First-principles data

formula; space group; case; theory; volume [Å³/atom]
Cu₂AgSbTe₄; I4̄2m, No. 121; at 2 GPa; r²SCAN+SOC; 28.5
LaIBr2; Cmc21; +2% uniaxial strain along [100]; r²SCAN+D3(BJ); 34.9
Sn₈AuCuNi₂; I4/mmm, No. 139; -; DFT-r2SCAN; 21.9
GaAl2P2As; I-4m2; +3% uniaxial strain along [110]; DFT-r2SCAN; 21.4